{"formula": "CNbTa", "sg": "P3m1, #156", "xc": "PET-OMAD-S (machine-learned potential)", "K_0 [GPa]": 210}
{"formula": "HfTiMoCo", "sg": "F-43m", "xc": "r2SCAN", "near-Fermi-level density of states (DOS, window half-width ≈ 0.4 eV) [states/eV per atom]": 0.878}
{"formula": "cesium dibromoiodide", "sg": "R-3m, #166", "xc": "SevenNet-l3i5 (machine-learned potential)", "cell volume per atom [Å^3/atom]": 43.3}
{"formula": "Zn3SSe2", "sg": "P31m", "case": "Cu substituting for Zn (next to 4 Se), 1 in 18", "xc": "PBEsol", "calculated widest band gap in the vicinity of the Fermi level [eV]": 1.239, "calculated ε(lowest unoccupied) − ε(highest occupied) [eV]": 0.000}
{"formula": "wurtz-stannite copper zinc silicon sulfide", "case": "gold substitutional on copper (Au_{Cu}), 12.5% Au substitution", "xc": "M06", "calculated widest band gap in the vicinity of the Fermi level [eV]": 3.208, "calculated ε(lowest unoccupied) − ε(highest occupied) [eV]": 3.208, "lab value": "undoped Cu2ZnSiS4 (orthorhombic, wurtzite-derived, Pmn21): band gap = 2.94 eV"}
{"formula": "ordered Cd0.4Zn0.6S0.2Se0.8(100) surface", "sg": "C2, #5", "case": "slab thickness = 13.7 Å", "xc": "r2SCAN", "surface formation energy [J/m2]": 0.76}
{"formula": "BaLa4O9Sr2", "sg": "R3, #146", "xc": "HSE06", "ΔH_mix relative to Ba3La4O9 (R3) and Sr3La4O9 (R3) [meV per atom]": -0.909}
{"formula": "Ag2CdP2S6", "sg": "C2/c, #15", "case": "two-dimensional crystal, layer count 2", "xc": "rVV10", "m_e* [m0]": 0.19}
{"formula": "LaFe2PN", "sg": "Cmcm", "case": "Se substituting for P, 1 in 6", "xc": "r2SCAN", "remark": "doubtful: the cells may be in different spin or electronic states, so their differences needn't come from the stated change", "net spin magnetic moment per cell [Bohr magnetons]": 29.59}
{"formula": "Ba4AsP", "sg": "P4/mmm", "case": "(101) surface, 17.6 Å film", "xc": "MS-PBEl", "near-Fermi-level density of states (DOS, window half-width ≈ 0.2 eV) [states/eV per atom]": 0.572}
{"formula": "InSbSn2Te5", "sg": "P21, #4", "xc": "rev-vdW-DF2", "remark": "doubtful: it includes the strain energy of another functional's geometry", "formation energy [eV per atom]": -0.21}
{"formula": "monoclinic tungsten trioxide", "sg": "P21/c, #14", "xc": "HSE06", "calculated widest band gap in the vicinity of the Fermi level [eV]": 2.673, "calculated ε(lowest unoccupied) − ε(highest occupied) [eV]": 2.673, "lab value": "band gap = 2.7 eV"}
{"formula": "Ba2Pd9Sr", "sg": "C2/m, #12", "case": "neutral barium interstitial (Ba_{i}), 36-atom supercell, referenced to the pure elements", "xc": "MS-B86bl", "remark": "doubtful: it includes the strain energy of another functional's geometry", "formation enthalpy [eV]": 2.09}
{"formula": "ordered Ba0.5Sr0.5CuO4", "sg": "P1, #1", "xc": "PBEsol", "remark": "doubtful: it relaxed to a cell whose proportions differ from the given one's by over 8%", "directionally averaged hole effective mass (harmonic mean) [m0]": 2.617, "ΔH_mix relative to BaCuO4 (P-1) and SrCuO4 (P-1) [meV per atom]": 5.146}
{"formula": "ordered Mg0.375Cd0.625Se", "sg": "Pm, #6", "case": "neutral selenium monovacancy (V_{Se}) (site 4 of 6), cell size N_atoms = 32", "xc": "HSE06", "calculated widest band gap in the vicinity of the Fermi level [eV]": 2.549, "calculated ε(lowest unoccupied) − ε(highest occupied) [eV]": 2.549}
{"formula": "Ba5Rh2Au", "sg": "Fmmm", "xc": "r2SCAN", "lattice parameter a [Å]": 11.88, "unit cell dimension b [Å]": 11.89, "c lattice constant [Å]": 15.52}
{"formula": "Ca2GeP2(100) surface", "sg": "Cmc21, #36", "case": "slab thickness = 5.7 Å", "xc": "HSE06", "remark": "doubtful", "workfunction [eV]": 3.32}
{"formula": "HfAuAl", "sg": "P-62m", "case": "(10-10) surface, 17.5 Å film", "xc": "r²SCAN+D3(BJ)-ATM", "near-Fermi-level density of states (DOS, window half-width ≈ 0.2 eV) [states/eV per atom]": 0.468}
{"formula": "BPSi2", "sg": "I-42d, #122", "xc": "SevenNet-l3i5 (machine-learned potential)", "K_0 [GPa]": 98}
{"formula": "BiFe2LaO6", "sg": "R32, #155", "xc": "SCAN", "remark": "doubtful: it includes the strain energy of another functional's geometry", "ΔH_mix relative to LaFeO3 (R-3c) and BiFeO3 (R-3c) [meV per atom]": -2.030}
{"formula": "Ge3Ni2Zr2(110) surface", "sg": "Cmcm, #63", "case": "slab thickness = 7.6 Å", "xc": "LDA", "near-Fermi-level density of states (DOS, window half-width ≈ 0.2 eV) [states/eV per atom]": 0.720}
{"formula": "Cs2HSbSn", "sg": "P-1, #2", "xc": "DSH", "calculated widest band gap in the vicinity of the Fermi level [eV]": 1.237, "calculated ε(lowest unoccupied) − ε(highest occupied) [eV]": 1.237}
{"formula": "Ca3In3Pt2(10-10) surface", "sg": "P-62m, #189", "case": "slab thickness = 12.7 Å", "xc": "HSEsol", "calculated band gap E_g [eV]": 0.00}
{"formula": "LiSSeTl", "sg": "C2, #5", "case": "phosphorus substitutional on sulfur (P_{S}), on 1 of 10 sublattice sites", "xc": "HSE06", "calculated widest band gap in the vicinity of the Fermi level [eV]": 1.260, "calculated ε(lowest unoccupied) − ε(highest occupied) [eV]": 1.260, "net spin magnetic moment per cell [Bohr magnetons]": 1, "maximum atom-resolved spin moment [Bohr magnetons]": 0.557}